First-principles data

Within DFT-PBEsol, Ba2AuAs (Fm-3m) is found to have a lowest optical phonon at the zone centre (negative if imaginary) of 55.71 cm⁻¹, a mean lattice thermal conductivity at 300 K of 0.834 W/(m K) and a mean lattice thermal conductivity at 300 K with a single isotope of each element of 0.835 W/(m K).